{"compound": "Ba2Ag2SO3", "space_group": "Fmmm, No. 69", "method": "r2SCAN meta-GGA", "remark": "doubtful: the cell and its end members may not have kept one structure", "ΔH_mix relative to BaAgO2 (P4/mmm) and BaAgS2 (P4/mmm) [meV atom⁻¹]": 133.5}